Calculated properties

hexagonal gadolinium(III) hydroxide / r2SCAN / crystal density: 5.51 g/cm^3 / energy relative to competing phases: -28 meV atom⁻¹ / energy of cohesion: 4.86 eV atom⁻¹; vs measured: density 5.56 g/cm³
FeMo2S4 (C2/c, No. 15) / r2SCAN / crystal density: 5.42 g/cm^3 / energy relative to competing phases: 69 meV atom⁻¹ / energy of cohesion: 4.73 eV atom⁻¹
CuBO2 (I-42d, No. 122) / r2SCAN / crystal density: 5.51 g/cm^3 / energy of cohesion: 5.54 eV atom⁻¹
BaTaTe3 (P63/mmc) / r2SCAN+rVV10 / crystal density: 7.26 g/cm^3 / energy relative to competing phases: 107 meV atom⁻¹ / energy of cohesion: 4.61 eV atom⁻¹ / density of states at the Fermi level: 0.36 per eV per atom
Na2SrHgSb2 (Pmn2_1, No. 31) / r2SCAN+rVV10 / crystal density: 5.49 g/cm^3 / energy relative to competing phases: 29 meV atom⁻¹ / energy of cohesion: 2.44 eV atom⁻¹
BaHgPF (P4/nmm, No. 129) / r2SCAN / crystal density: 7.16 g/cm^3 / energy relative to competing phases: 90 meV atom⁻¹ / energy of cohesion: 3.55 eV atom⁻¹
KBiO2 (C2/c) / r2SCAN+rVV10 / crystal density: 6.31 g/cm^3 / energy relative to competing phases: -46 meV atom⁻¹ / energy of cohesion: 3.84 eV atom⁻¹
Bi2SCl (R-3m, No. 166) / r2SCAN+rVV10 / crystal density: 6.61 g/cm^3 / energy relative to competing phases: 67 meV atom⁻¹ / energy of cohesion: 2.93 eV atom⁻¹ / density of states at the Fermi level: 0.13 per eV per atom